Within scalar-relativistic r2SCAN, an isolated neutral B–Sn atom pair (lowest electronic state found, relative to the separated-atom limit) (remark: not checked against measurements) is found to have an interaction energy (0.125 Å apart) of 11358.3 eV, an interaction energy (0.15 Å apart) of 8279.0 eV, an interaction energy (0.2 Å apart) of 4880.6 eV, an interaction energy (0.25 Å apart) of 3071.8 eV, an interaction energy (0.3 Å apart) of 2018.7 eV and an interaction energy (0.35 Å apart) of 1386.4 eV.